First-principles data

Crystal, Symmetry, Method, Remark, Result
In3AsSb2, Cmc21, HSE06, doubtful: it includes the strain energy of another functional's geometry, formation enthalpy -0.04 eV per atom
Ca5Ge3, I4/mcm, r2SCAN, -, mean density of states in a window of roughly ±0.4 eV centred on EF 0.473 states/eV per atom